DFT results

Crystal & Space group & Case & Theory & Result \\
\hline
trigonal Al$_2$Ta$_4$CN & P$\bar{3}$m1, #164 & O$_\text{N}$ defect, sublattice concentration 1/4 & WC & D(E) averaged from about 0.4 eV below to about 0.4 eV above E$_F$ 0.356 states/eV per atom \\
trigonal Nb$_4$Ta$_2$C$_3$N$_3$ & P$\bar{3}$m1, #164 & neutral Va$_\text{Nb}$ defect (site 1 of 2), 48-atom host supercell & SG4 & D(E) averaged from about 0.4 eV below to about 0.4 eV above E$_F$ 0.309 states/eV per atom \\
hexagonal VNb$_4$N$_5$ & P$\bar{6}$m2, #187 & - & r2SCAN+rVV10 & D(E) averaged from about 0.4 eV below to about 0.4 eV above E$_F$ 0.148 states/eV per atom \\
tetragonal GaRh$_5$Mg$_2$B$_2$ & P4/mbm, #127 & - & AM05 & D(E) averaged from about 0.4 eV below to about 0.4 eV above E$_F$ 0.291 states/eV per atom \\
tetragonal ZnAg$_2$La$_5$ & I4/mcm, #140 & neutral Va$_\text{Zn}$ defect, 32-atom host supercell & r²SCAN & D(E) averaged from about 0.4 eV below to about 0.4 eV above E$_F$ 1.123 states/eV per atom \\
YCu2As2 & P-3m1 & neutral Y vacancy, 30-atom cell & r2SCAN+rVV10 & D(E) averaged from about 0.4 eV below to about 0.4 eV above E$_F$ 0.517 states/eV per atom \\
tetragonal NiIrY$_2$ & P4/mmm, #123 & neutral Ir$_\text{Y}$ defect, 32-atom host supercell & GGA-PBEsol & D(E) averaged from about 0.4 eV below to about 0.4 eV above E$_F$ 0.662 states/eV per atom \\
tetragonal GaCoZr$_4$ & P4/mcc, #124 & neutral Ga$_\text{Co}$ defect, 24-atom host supercell & HSE06 & D(E) averaged from about 0.4 eV below to about 0.4 eV above E$_F$ 0.893 states/eV per atom \\
rhombohedral Cu$_6$Pt & R$\bar{3}$, #148 & - & r2SCAN+rVV10 & D(E) averaged from about 0.4 eV below to about 0.4 eV above E$_F$ 0.306 states/eV per atom \\
tetragonal indium nitride (InN) & I4/mmm, #139 & neutral Va$_\text{In}$ defect, 32-atom supercell at -2.4% (001) epitaxial strain & LDA & D(E) averaged from about 0.4 eV below to about 0.4 eV above E$_F$ 0.425 states/eV per atom \\
triclinic Zn$_2$Au$_{10}$Sr & P$\bar{1}$, #2 & neutral Va$_\text{Au}$ defect (site 3 of 6), 26-atom host supercell & HSE06 & D(E) averaged from about 0.4 eV below to about 0.4 eV above E$_F$ 0.256 states/eV per atom \\
tetragonal Cu$_2$MgBa$_2$ & P4/mbm, #127 & Mn$_\text{Cu}$ defect, 12.5% Mn-doped & GGA-PBEsol & D(E) averaged from about 0.4 eV below to about 0.4 eV above E$_F$ 0.756 states/eV per atom; spin polarization P close to the Fermi level -14.63 %; total spin magnetic moment of the cell 3.398 μB; largest local magnetic moment (spin contribution) 3.698 μB \\
orthorhombic GaAlTiLi & Pmm2, #25 & - & LDA & D(E) averaged from about 0.4 eV below to about 0.4 eV above E$_F$ 0.422 states/eV per atom \\
tetragonal NbTi$_5$Sb$_2$ & P$\bar{4}$m2, #115 & - & GGA-PBEsol & D(E) averaged from about 0.4 eV below to about 0.4 eV above E$_F$ 1.379 states/eV per atom \\
trigonal Mo$_3$ZrS$_6$Te$_2$ & P3m1, #156 & neutral Mo$_\text{Te}$ defect (site 1 of 2), 36-atom host supercell & vdW-DF-cx & D(E) averaged from about 0.4 eV below to about 0.4 eV above E$_F$ 0.388 states/eV per atom \\
Mn5CuGe2 & Amm2 & - & GGA-PBEsol & D(E) averaged from about 0.4 eV below to about 0.4 eV above E$_F$ 0.949 states/eV per atom; spin polarization P close to the Fermi level 27.03 %; largest local magnetic moment (spin contribution) 1.929 μB; formation energy referenced to the P63/mmc phases of Mn$_3$Ge and Cu$_3$Ge 45.73 meV/atom \\